Simulation summary

Compound & Symmetry & System & Method & Result \\
\hline
rhombohedral cesium dichloroiodide & R3̄m, #166 & [0001]–[11̄00] shear strain: +4.5% & GW (G0W0@PBE) & calculated minimum direct band gap 4.717 eV \\
tetragonal BST50 & P4/mmm, #123 & (001) in-plane biaxial strain of +1.5% & rigid-ion Morse (force field) & average volume per atom 12.6 Å^3/atom \\